| Formula | System | Functional | Remark | Result |
|---|---|---|---|---|
| one Sn atom on free-standing monolayer 1T-PtSe2 with two Se vacancies, one in each face and as close as they can be | at the transition state for passing through | r2SCAN+rVV10 | - | deformation energy of the sheet 2.12 eV |
| one Kr atom on free-standing graphene with a six-atom hole (one ring) whose 6 rim atoms are replaced by O | at the transition state for passing through | r2SCAN+rVV10 | - | deformation energy of the sheet 0.04 eV; net spin moment 0.00 μB |
| single Fe atom on freestanding pristine monolayer HfS2 in the 1T phase | TS for passing through the sheet | r2SCAN+rVV10 | - | deformation energy of the sheet 2.87 eV |
| single Ni atom on freestanding pristine monolayer SnS2 in the 1T phase | TS for passing through the sheet | r2SCAN+rVV10 | - | deformation energy of the sheet 2.13 eV |
| one Y atom on free-standing pristine hexagonal bilayer SiO2 | at the transition state for passing through | r2SCAN+rVV10 | the path didn't fully converge | deformation energy of the sheet 1.10 eV |
| one Re atom on a substrate-free 1H-MoS2 single layer with an isolated S vacancy in the upper atomic plane of S | TS for passing through the sheet | r2SCAN+rVV10 | - | deformation energy of the sheet 7.06 eV |
| single Sn atom on S-deficient freestanding monolayer 1T-HfS2, one S atom removed from the top surface | TS for passing through the sheet | r2SCAN+rVV10 | - | deformation energy of the sheet 4.23 eV |
| one Na atom adsorbed on 6% biaxially tensile-strained free-standing pristine monolayer 1H-MoS2 | TS for passing through the sheet | r2SCAN+rVV10 | - | deformation energy of the sheet 4.08 eV |
| one Re atom on free-standing pristine monolayer 1T-ZrS2 | at the transition state for passing through | r2SCAN+rVV10 | - | deformation energy of the sheet 4.34 eV |
| single Cr atom on freestanding pristine monolayer 1H-MoSe2 | TS for passing through the sheet | r2SCAN+rVV10 | - | deformation energy of the sheet 4.35 eV |
| one Mg atom on free-standing pristine monolayer 1H-MoTe2 | at the transition state for passing through | r2SCAN+rVV10 | - | deformation energy of the sheet 4.01 eV |
| one Ag atom on free-standing monolayer 1H-WS2 with a vacancy of one W and three of its S neighbours (cut from the upper face) | at the transition state for passing through | r2SCAN+rVV10 | - | deformation energy of the sheet 1.02 eV |
| one Au atom on a substrate-free 1H-WS2 single layer with an isolated S vacancy in the upper atomic plane of S | TS for passing through the sheet | r2SCAN+rVV10 | - | deformation energy of the sheet 7.03 eV |
| single Sb atom on suspended single-layer InSe with one V_Se in the top face | TS for passing through the sheet | r2SCAN+rVV10 | - | deformation energy of the sheet 4.22 eV |
| one Cd atom on free-standing monolayer h-BN with a single B vacancy whose 3 rim atoms are replaced by O | at the transition state for passing through | r2SCAN+rVV10 | - | deformation energy of the sheet 6.97 eV |
| single Au atom on freestanding pristine monolayer TiS2 in the 1T phase | TS for passing through the sheet | r2SCAN+rVV10 | - | deformation energy of the sheet 3.41 eV |
| lone vanadium atom on a free-standing one-layer 1T-PtSe2 membrane with two Se vacancies, one in each face and as near each other as possible | TS for passing through the sheet | r2SCAN+rVV10 | - | deformation energy of the sheet 1.66 eV |
| one Mn atom on free-standing pristine monolayer 1H-MoTe2 | at the transition state for passing through | r2SCAN+rVV10 | - | deformation energy of the sheet 1.54 eV |
| single Rh atom on S-deficient freestanding monolayer 1T-HfS2, one S atom removed from the top surface | TS for passing through the sheet | r2SCAN+rVV10 | - | deformation energy of the sheet 0.74 eV |
| one Sb atom on a substrate-free 1H-WS2 single layer with an isolated S vacancy in the upper atomic plane of S | TS for passing through the sheet | r2SCAN+rVV10 | - | deformation energy of the sheet 10.26 eV |
| single Pb atom on freestanding pristine monolayer 1H-WS2 | TS for passing through the sheet | r2SCAN+rVV10 | - | deformation energy of the sheet 9.45 eV |
| single Cu atom on freestanding pristine monolayer 1H-TaS2 | TS for passing through the sheet | rev-vdW-DF2 | - | deformation energy of the sheet 3.79 eV |
| one W atom on free-standing monolayer h-BN with a 21.8° tilt boundary of pentagons and heptagons, with N-N bonds | at the transition state for passing through | r2SCAN+rVV10 | the highest hop lies on one face, not in the crossing | deformation energy of the sheet 1.55 eV |
| single Ag atom on S-deficient freestanding monolayer 1T-PtS2, one S atom removed from the top surface | TS for passing through the sheet | r2SCAN+rVV10 | - | deformation energy of the sheet 4.92 eV |
| one Cr atom on a substrate-free 1H-NbS2 single layer with an isolated S vacancy in the upper atomic plane of S | TS for passing through the sheet | rev-vdW-DF2 | - | deformation energy of the sheet 3.59 eV |
| one Na atom on free-standing monolayer h-BN with a single B vacancy, at 4% biaxial tension | TS for passing through the sheet | r2SCAN+rVV10 | - | deformation energy of the sheet 0.63 eV |
| one Mn atom on free-standing monolayer 1H-WS2 with two neighbouring S vacancies in the upper face | at the transition state for passing through | r2SCAN+rVV10 | - | deformation energy of the sheet 4.45 eV |
| one Sr atom on free-standing pristine monolayer 1H-MoS2 | at the transition state for passing through | r2SCAN+rVV10 | - | deformation energy of the sheet 11.12 eV |
| single Li atom on freestanding 1H-NbS2 monolayer with an S divacancy formed by removing the top and bottom S atoms of one column | TS for passing through the sheet | rev-vdW-DF2 | - | deformation energy of the sheet 2.16 eV |
| one potassium atom on free-standing monolayer 1H-WS2 with one tungsten vacancy | TS for passing through the sheet | r2SCAN+rVV10 | - | deformation energy of the sheet 2.44 eV |
| single Na atom on S-deficient freestanding monolayer 1T-TiS2, one S atom removed from the top surface | TS for passing through the sheet | r2SCAN+rVV10 | - | deformation energy of the sheet 2.60 eV |
| single Sn atom on freestanding pristine monolayer 1H-MoTe2 | TS for passing through the sheet | r2SCAN+rVV10 | the top is a crossing of two electronic states | deformation energy of the sheet 5.77 eV |